DFT-LDA run on ScIn2AlO6 (space group Cm), +2% biaxial strain in the (010) plane, other dimensions held (remark: doubtful) finished: hole effective mass mh* harmonically averaged over directions = 2.810 m_0, E(ε) − E(0) = 11.48 meV per atom
DFT (PBEsol) run on ordered Hf0.5Zr0.25Ti0.25O2 (space group I-4, tetragonal), (100)-plane biaxial strain: +2.4%, cell clamped out of plane finished: hole effective mass mh* harmonically averaged over directions = 1.761 m_0, mean in-plane stress (negative in compression) = 9.078 GPa
DFT-LDA run on spinel CdAl2O4 (space group Fd-3m) (remark: doubtful) finished: hole effective mass mh* harmonically averaged over directions = 0.708 m_0
DFT (PBEsol) run on PbSrZr2O6 (space group Cm, monoclinic) (remark: doubtful) finished: hole effective mass mh* harmonically averaged over directions = 1.546 m_0